Computed values

Q: What does HSE03 give for a neutral vacant cobalt site (Va_Co) in AlBe4Co (space group F-43m) (supercell of 48 atoms)?
A: The total magnetic moment per cell is 1 μB and the maximum atom-resolved spin moment is 0.311 μB.

Q: What does DFT (PBEsol) give for a neutral Cl vacancy in K2PdF3Cl (space group Amm2) (28-atom cell)?
A: The total magnetic moment per cell is 1 μB and the maximum atom-resolved spin moment is 0.585 μB.

Task: estimate the MGGAC result for arsenic on the oxygen site (As_O) in 3R-CuInO2 (substituted fraction x = 1/14).
Answer: total magnetic moment per cell 1.002 μB and maximum atom-resolved spin moment 0.123 μB

Task: estimate the TPSS result for indium on the germanium site (In_Ge) (3-fold site) in Ge2N4Zr (space group R3m) (substituted fraction x = 1/8).
Answer: total magnetic moment per cell 0.973 μB and maximum atom-resolved spin moment 0.082 μB

Task: estimate the SCAN+rVV10 result for a neutral barium interstitial (Ba_i) in BaBiO6Rh (space group P312) (supercell of 27 atoms).
Answer: total magnetic moment per cell 4 μB and maximum atom-resolved spin moment 0.747 μB

Q: What does HSE06 hybrid DFT give for oxygen on the nitrogen site (O_N) (site 3 of 6) in Al2B3N6Sc (space group Cm) (x_O = 16.7%) (remark: doubtful)?
A: The total magnetic moment per cell is 0.040 μB and the maximum atom-resolved spin moment is 0.021 μB.

Q: What does r²SCAN+rVV10 give for a neutral I vacancy (next to 2 Ca and 1 Cd) in Ca2CdI6 (space group C2/m) (27-atom cell)?
A: The total magnetic moment per cell is 1 μB and the maximum atom-resolved spin moment is 0.324 μB.

Q: What does r²SCAN+rVV10 give for a neutral V vacancy in TiV2MoO10 (space group P4) (28-atom cell)?
A: The total magnetic moment per cell is 1 μB.

Task: estimate the DFT-LDA result for O substituting for F in cubic Rb2TiF6 (space group Fm-3m) (1 in 24).
Answer: total magnetic moment per cell 1 μB and maximum atom-resolved spin moment 0.939 μB

Q: What does r²SCAN+rVV10 give for nickel on the chromium site (Ni_Cr) in CrGaSe3 (space group Cc) (substituted fraction x = 1/6)?
A: The total magnetic moment per cell is 16 μB and the maximum atom-resolved spin moment is 3.074 μB.

Q: What does WC give for Co substituting for Cu in 3R β-CuCNS (space group R3m) (25% Co)?
A: The total magnetic moment per cell is 2 μB and the maximum atom-resolved spin moment is 1.563 μB.

Q: What does r²SCAN+D3(BJ)-ATM give for a neutral interstitial fluorine atom (F_i) in Cd4SSe7Zn4 (space group P3m1) (supercell of 48 atoms) (remark: doubtful)?
A: The total magnetic moment per cell is 0.222 μB and the maximum atom-resolved spin moment is 0.044 μB.

Task: estimate the DFT (PBEsol) result for Co substituting for Pd (10-fold site) in CaPd12 (space group P6/mmm) (1 in 36) (remark: doubtful).
Answer: total magnetic moment per cell 3.805 μB

Q: What does DFT (PBEsol) give for lithium on the platinum site (Li_Pt) in LT-GePtTi (substituted fraction x = 1/8) (remark: doubtful: the moment doesn't fit the electron count, so bands are partly filled on this k-mesh)?
A: The total magnetic moment per cell is 0.538 μB and the maximum atom-resolved spin moment is 0.057 μB.

Q: What does DFT (PBEsol) give for a neutral vacant arsenic site (Va_As) (next to 1 B and 3 Ga) in As2BGa (space group P3m1) (supercell of 36 atoms) (remark: doubtful)?
A: The total magnetic moment per cell is 0.250 μB and the maximum atom-resolved spin moment is 0.111 μB.

Task: estimate the r2SCAN meta-GGA result for a neutral vacant gallium site (Va_Ga) (site 2 of 5) in AlGa5P5Sb (space group Pmm2) (supercell of 24 atoms) (remark: doubtful: the moment doesn't fit the electron count, so bands are partly filled on this k-mesh).
Answer: total magnetic moment per cell 1.462 μB and maximum atom-resolved spin moment 0.227 μB